Calculations on the etch step (*Si)2(*SiH)SiH + H2O(g) + H2O(g) → (*Si)2SiH(OH) + *SiH2 + H2O(g) (H2O breaking the Si-Si dimer bond, with a second H2O as the proton's relay) on mono-H-terminated Si(100)-(2×1) (one H bonded to each dimer atom) (1.18 nm^2 surface supercell) with r2SCAN+rVV10 (remark: not checked against measurements) yield a coadsorption energy of the two molecules before reaction (negative = bound) of -0.57 eV, a reaction energy from the separated reactants to the separated products of -0.79 eV, a minimum ΔE_rxn over the sites sampled (separated reactants → separated products) of -0.84 eV, an energy of the adsorbed product state with respect to the separated reactants of -1.11 eV and a desorption energy of the volatile product of 0.32 eV.

Calculations on the etch step (*O)2(*S)SiF + HF(g) + H2O(g) → (*O)(*S)SiF2 + *OH + H2O(g) (HF breaking the Si-O back bond, with H2O as the proton's relay; S in place of one of the site's O neighbours) on α-cristobalite SiO2(101) with 4.9 single silanols per nm² (1.63 nm² cell) with HSE06-D3(BJ)//r2SCAN+rVV10 (remark: not checked against measurements) yield a coadsorption energy of the two molecules before reaction (negative = bound) of -1.19 eV, a reaction energy from the separated reactants to the separated products of 0.18 eV, a minimum ΔE_rxn over the sites sampled (separated reactants → separated products) of -0.21 eV and an energy of the adsorbed product state with respect to the separated reactants of -0.19 eV.

With HSE06-D3(BJ)//r2SCAN+rVV10, we obtain for the etch step *HfF2 + *O + HF(g) + HF(g) → *HfF2-F + *O-H + HF(g) (HF splitting its H-F bond over HfF2 and O, with a second HF as the proton's relay) on fluorinated monoclinic HfO2(001), with 7.6 bridging F per nm² (1.06 nm^2 surface supercell) (remark: not checked against measurements; the surface is metastable, as it has a lower form) a coadsorption energy of the two molecules before reaction (negative = bound) of -1.39 eV, a reaction energy from the separated reactants to the separated products of -1.54 eV, an energy of the adsorbed product state with respect to the separated reactants of -2.11 eV and a desorption energy of the volatile product of 0.58 eV.

Calculations on the etch step (*Ge)(*GeH)(*Si)Si(OH) + H2O(g) + H2O(g) → (*Ge)(*Si)Si(OH)2 + *GeH2 + H2O(g) (H2O breaking the Si-Ge dimer bond, with a second H2O as the proton's relay) on Si0.5Ge0.5(100), with OH on each dimer's Si and H on its Ge, on alternate sides of the row (at the Si that starts bonded to O at 1.66, Si at 2.36, Ge at 2.40 and Ge at 2.46 Å, whose 2.46 Å bond breaks, 1.22 nm² cell) with RPBE//r2SCAN+rVV10 (remark: not checked against measurements; one random arrangement of the alloy) yield a coadsorption energy E_coads of both reactant molecules (negative = bound) of -0.52 eV, a reaction energy from separated reactants to separated products of -0.40 eV, an energy change on forming the adsorbed products from the separated reactants of -0.66 eV and a desorption energy E_des of the volatile product of 0.26 eV.